RuAl (Pm-3m), free-standing 1.9 nm thick (110) film, 9 atomic layers, with 7.9 O atoms/nm² adsorbed in an ordered layer on the top face by DFT (r2SCAN) (remark: magnetic here, unlike the bulk, perhaps spuriously) -> perpendicular offset Δz of O above the highest-lying atom of the film 0.87 Å, shortest O–Al adsorbate–substrate distance 1.80 Å, shortest O–Ru adsorbate–substrate distance 2.15 Å